Simulation summary

Formula & Symmetry & Case & Functional & Magnitude of the mean linear thermal expansion coefficient from 300 to 1200 K [ppm/°C] \\
\hline
Cu1 O8 W2 Y1 & P-1 & temperature: 1200 & PET-MAD corrected by r2SCAN & 8.0 \\